DFT results

- Dy3SiS2 (space group Immm, #71): r²SCAN formation energy from the elements -1.89 eV/atom
- Li2BeSiO4 (space group I-4): r²SCAN formation energy from the elements -2.81 eV/atom
- La17MnSn6O36 (space group P1): r²SCAN formation energy from the elements -3.05 eV/atom
- RbTlSe3 (space group P2_1/c, #14): r2SCANh formation energy from the elements -0.63 eV/atom
- Ba2MgB6O12 (space group R-3, #148): r2SCAN+rVV10 formation energy from the elements -2.91 eV/atom
- La2ZnPtO6 (space group P2_1/c, #14): r²SCAN formation energy from the elements -2.46 eV/atom
- WCo7 (space group P-6m2): r²SCAN formation energy from the elements 0.16 eV/atom
- ScNbNi6 (space group P6_3/mmc, #194): r²SCAN formation energy from the elements -0.34 eV/atom
- Bi(SO4)F3 (space group P2_12_12_1, #19): HSE06+D3 formation energy from the elements -1.37 eV/atom
- ordered Rb2K0.875Na0.125RhCl6 (space group P-3m1, #164): HSEsol formation energy from the elements -1.66 eV/atom
- ordered Cd0.4Zn0.6S (space group C2, #5): r2SCAN+rVV10 formation energy from the elements -0.89 eV/atom
- TlGeF5 (space group C2/c): r²SCAN formation energy from the elements -2.51 eV/atom
- Ca7NiMo8O32 (space group P1, #1): r2SCANh formation energy from the elements -2.61 eV/atom
- ordered In0.5Ga1.5O3 (space group Cm, #8): r²SCAN formation energy from the elements -2.00 eV/atom
- CdV2O4 (space group Fd-3m, #227): r²SCAN formation energy from the elements -2.26 eV/atom
- Ba2VS4 (space group P21/m): r²SCAN formation energy from the elements -1.89 eV/atom
- KClO2 (space group Cmcm): r²SCAN formation energy from the elements -0.77 eV/atom
- BaCu8Mg2V6O26 (space group Pm, #6): r2SCAN+U formation energy from the elements -1.94 eV/atom
- CaPt3 (space group Pm-3m): r²SCAN formation energy from the elements -0.63 eV/atom
- Fe5B6 (space group Cmmm, #65): r²SCAN formation energy from the elements -0.19 eV/atom
- MnTi3S8 (space group R-3m, #166): r2SCAN+rVV10 formation energy from the elements -1.31 eV/atom
- cesium hexabromouranate(V) (space group R-3, #148): r2SCAN+rVV10 formation energy from the elements -1.66 eV/atom
- β-tin(II) tetraborate: HSE06 formation energy from the elements -2.28 eV/atom
- Pd5BiAs (space group R-3, #148), without spin polarization: r²SCAN formation energy from the elements -0.17 eV/atom
- Zr5NbC6 (space group C2/m, #12): r²SCAN formation energy from the elements -0.96 eV/atom
- CsSbTeO6 (space group Imma): HSE06 formation energy from the elements -1.37 eV/atom
- ordered MgGe0.5Si0.5N2 (space group Pmn2_1, #31): HSE06 formation energy from the elements -0.89 eV/atom
- NaCl-type magnesium selenide: r²SCAN formation energy from the elements -1.46 eV/atom [experimental value: formation enthalpy -272 kJ/mol (NaCl type (B1), 298 K)]
- PdSb7Te16F48 (space group P1, #1): r2SCAN+rVV10 formation energy from the elements -1.92 eV/atom
- Cs2Zr(BO3)2 (space group R-3m): r2SCAN+rVV10 formation energy from the elements -2.84 eV/atom
- MgSc16Ge7Se32 (space group P-43m): HSEsol formation energy from the elements -1.44 eV/atom
- Ag7V18O48 (space group P1, #1): r2SCAN+U formation energy from the elements -2.05 eV/atom